compound & symmetry & system & functional & remark & result \\
\hline
SrRuP & P4/nmm & - & DFT-PBEsol & - & atomic volume 23.4 Å³/atom \\
TaTi$_{2}$Ru & P4/mmm & - & DFT-PBEsol & - & θ$_{D}$ from elastic constants 377.1 K \\
IrNi$_{2}$InB & P4/mmm & - & DFT-PBEsol & without LO-TO splitting & top zone-centre optical mode 700 cm-1 \\
HfMoS$_{4}$ & C2/c & - & rVV10 & - & atomic volume 20.5 Å³/atom \\
Pt2Au3 & R-3m & -1% biaxial strain in the (0001) plane & MACE-MPA-0 (machine-learned potential) & - & atomic volume 16.8 Å³/atom \\
D019 YAl$_{3}$ & - & - & DFT-HSE06 & - & mean density of states in a window of roughly ±0.2 eV centred on E$_{F}$ 0.281 states/eV per atom \\
CaZn2Ag2 & I4/mmm & - & WC & - & mean density of states in a window of roughly ±0.2 eV centred on E$_{F}$ 0.438 states/eV per atom \\
GeSi$_{2}$ & I4$_{1}$/amd & - & DFT-PBEsol & doubtful: two programs disagree under PBEsol & lattice contribution to the c-axis thermal conductivity at 300 K 41.62 W/(m K); Tr(κ$_{L}$)/3 at 300 K with zero isotopic mass variance 64.51 W/(m K) \\
Sc$_{2}$TiGa & P4/mmm & - & HSEsol & - & calculated band gap E$_{g}$ 0.00 eV \\
YMnSi & P4/nmm & - & SevenNet-l3i5 (machine-learned potential) & - & lowest Γ-point phonon frequency excluding acoustic modes (imaginary reported as negative) 126.2 cm-1 \\
Sr3Sc2O5S & P4/mmm & +2.25% biaxial strain in the (001) plane & AM05 & - & calculated band gap E$_{g}$ 3.33 eV \\
KLiHgF$_{6}$ & P312 & - & HSEsol & - & atomic volume 15.9 Å³/atom \\